Computed values

According to r2SCAN+rVV10, Bi incorporated on the Si sublattice (next to 2 Mo, 5 Si and 3 W) in W2MoSi6 in #12 (site fraction 1/30) has a density of states within about 0.4 eV of the Fermi energy of 0.117 states/eV per atom.

At the PBEsol level, LiFeP in #129 shows a mean atomic volume of 13.1 Å3/atom.

At the rSCAN level, NbCo3 in #194 shows a density of states within about 0.2 eV of the Fermi energy of 0.848 states/eV per atom.

According to LDA, BiInI2Br4 in #1 has a computed minimum vertical band gap of 1.859 eV.